## MgB2/InAlP2 (001) contact
r²SCAN with HSE06 band edges results
remark: this method failed its lab check
Schottky barrier to the conduction band: 0.48 eV
Schottky barrier to the valence band: 1.75 eV

## crystalline W3AlN4 gate electrode on a-ZrO2, interfacial oxygen 2 nm⁻²
r2SCAN meta-GGA results
remark: a learned potential made the glass; this method failed its lab check
effective work function of the metal on the dielectric: 3.838 eV

## cubic CdS (100)/LaN (100)
r²SCAN+rVV10 results
work of separation W_sep: 1.02 J/m^2
minimum interfacial distance: 2.20 angstrom
interface dipole barrier: 1.55 eV

## ZrZn/ZnO (10-10) contact
r²SCAN with HSE06 band edges results
remark: this method failed its lab check
Schottky barrier to the conduction band: -0.12 eV
Schottky barrier to the valence band: 2.62 eV

## As substituting for Si at the TiSi(001)/Si(111) interface, 2D concentration of 1.95×10¹⁴ atoms per cm²
r2SCAN meta-GGA results
remark: an idealized interface; this method failed its lab check
electron Schottky barrier height shift, doped minus undoped: -0.10 eV

## Mo3Si/Si (111) contact, with interfacial Pt
r2SCAN meta-GGA results
interfacial energy per unit area (γ_int): 0.52 J/m^2

## ZrW2 (110)/Co2FeAl (110)
r²SCAN+rVV10 results
work of separation W_sep: 4.39 J/m^2
minimum interfacial distance: 2.47 angstrom
Φ(film) − Φ(substrate): -0.96 eV

## Na as an interstitial at the interface of SiO2 on Si0.75Ge0.25(001), 0.83×10¹⁴ per cm²
r2SCAN meta-GGA results
remark: an idealized interface; this method failed its lab check
energy of segregation to the interface from within Si0.75Ge0.25: -2.46 eV